Calculated properties

hexagonal close-packed elemental ruthenium by DFT-r2SCAN => elastic constant C12 201 GPa, elastic constant C33 693 GPa; vs measured: C12 = 187.8 GPa (hcp, single crystal, 298 K, adiabatic), C33 = 624.2 GPa (hcp, single crystal, 298 K)
cubic barium metatitanate by DFT-r2SCAN => elastic constant C12 113 GPa, elastic constant C13 113 GPa; vs measured: C12 = 140 GPa (cubic)